First-principles data

* pristine iridium (111) substrate, surface Ir atom (bonded to 9 Ir, and to F of the adsorbate; level with the adsorbate-free surface's top heavy atom) beside reacted SF4 (split into F3S (on Ir) and F (on Ir)), 0.98 nm⁻² coverage: r2SCAN+rVV10 (remark: other products may be lower) minimum Ir–Ir bond length 2.68 angstrom, d_max(Ir–Ir) 2.74 angstrom, Ir–F(ads) bond length 1.94 angstrom